DFT results

| Crystal | Symmetry | Case | Method | Remark | Result |
|---|---|---|---|---|---|
| rhombohedral LaY2ScIn4 | R-3m | neutral Sc-site vacancy, 32-site supercell | r²SCAN+SOC | - | density of states N(E) averaged over approximately E_F ± 0.4 eV 0.623 states/eV per atom |
| K2OsRuO6 | R-3m | - | r²SCAN | doubtful | density of states N(E) averaged over approximately E_F ± 0.4 eV 0.283 states/eV per atom; largest atomic spin magnetic moment 1.306 Bohr magnetons |